First-principles data

According to GGA-PBE, Al7Cu3Co4 in P3m1, trigonal (uniaxially strained by +1.6% along [11-20]) has a net spin moment of 0.22 μB/atom.
According to GGA-PBEsol, FeMn in P4/mmm, tetragonal (at the lattice parameters of MnGa) has a net spin moment of 1.86 μB/atom.
At the HSE level, Sr3ZrTiRuO9 in P3m1 shows a net spin moment of 0.13 μB/atom.
At the GGA-PBEsol level, B2 iron monoaluminide shows a net spin moment of 0.33 μB/atom.